First-principles data

DFT (PBEsol) predicts that Y2O2Te in I4/mmm (remark: without LO-TO splitting) has a highest phonon wavenumber at q = 0 (without LO–TO splitting) of 518 1/cm.
Stillinger-Weber (force field) predicts that Cd3ZnSe3Te in P3m1 has a softest optical mode frequency at q = 0 (negative if unstable) of 46.45 1/cm.
HSE06 hybrid DFT gives Sc4AsP2Te in Cmmm a volume of 20.6 Å3/atom.
HISS predicts that SbSO in I4/mmm (+2% axial strain in the [110] direction) has a volume of 17.3 Å3/atom.
optB86b-vdW+U gives CaMnF6 in R-3 ([0001] axis strained by -4.5%, remaining dimensions unchanged) a maximum atom-resolved spin moment of 2.909 μB.
r2SCAN meta-GGA gives Ga2GeTe in I-42d (+3% isotropic strain within the (001) plane) (remark: without LO-TO splitting) a highest phonon wavenumber at q = 0 (without LO–TO splitting) of 278 1/cm.
DFT (PBEsol) predicts that Ir2Ga3 in P-3m1 has a C33 of 322.5 GPa, a C44 of 44.23 GPa, a ν (Hill average) of 0.360, a polycrystalline P-wave velocity of 4.555 km s⁻¹, a v_t (polycrystal) of 2.133 km s⁻¹ and a Debye characteristic temperature from elastic data of 285.9 K.
r²SCAN0 predicts that NaZnAsO4 in I-4 has a calculated energy band gap of 6.07 eV.
HSE06 hybrid DFT gives LiHfPtAl in F-43m (remark: without LO-TO splitting) a highest phonon wavenumber at q = 0 (without LO–TO splitting) of 415 1/cm.
HISS gives Ga2AlPSb2 in P3m1 (+2% biaxial strain in the (10-10) plane) a volume of 26.4 Å3/atom.
MACE-MPA-0 (machine-learned potential) gives Cs2SrSe2O8 in R-3m a formation enthalpy of -1.67 eV/atom.
DFT (PBEsol) predicts that BaPtZnIn in R3m ([0001] axis strained by +1.5%, remaining dimensions unchanged) has a calculated energy band gap of 0.00 eV.
DFT (PBEsol) gives Pd3FeAg2 in P4/mmm (remark: doubtful: it relaxed to a cell whose proportions differ from the given one's by over 8%) a volume of 14.8 Å3/atom.
HSEsol predicts that B5P3Sb2 in R3m ((0001)-plane biaxial strain: +3%, cell clamped out of plane) has a calculated energy band gap of 0.91 eV.
EAM (force field) gives TaNi in P4/nmm a softest optical mode frequency at q = 0 (negative if unstable) of 109.5 1/cm.
r²SCAN+SOC gives In3Al2N4Sb in R3m a DOS near E_F (about ±0.2 eV) of 0.109 states/eV per atom.
r²SCAN+D3(BJ) predicts that Mo2Al in Cmcm has a volume of 15.2 Å3/atom.
vdW-DF3-opt2 gives Hf3Si3N8 in R-3m a softest optical mode frequency at q = 0 (negative if unstable) of 119.5 1/cm.
DFT (PBEsol) predicts that Cu4P in I4/m has a DOS near E_F (about ±0.2 eV) of 0.293 states/eV per atom.
HSE06 hybrid DFT gives CsIBr6 in R-3m a calculated lowest direct bandgap of 1.934 eV.
DFT (PBEsol) gives MgCd2Se3 in P3m1 (remark: doubtful) a one-third of the trace of the high-frequency dielectric tensor of 6.644 and a mean long-wavelength refractive index of 2.578.
PET-OMAD-S+D3(BJ) (machine-learned potential) gives CdZn3S2Te2 in R3m (remark: without LO-TO splitting) a highest phonon wavenumber at q = 0 (without LO–TO splitting) of 336 1/cm.
HSE06 hybrid DFT gives InScAlN3 in C2/m a maximum phonon frequency at Γ (simulation cell) of 692.3 1/cm.
r2SCAN meta-GGA predicts that Ba4SnSiS8 in Pm has a one-third of the trace of the high-frequency dielectric tensor of 4.493 and a mean long-wavelength refractive index of 2.120.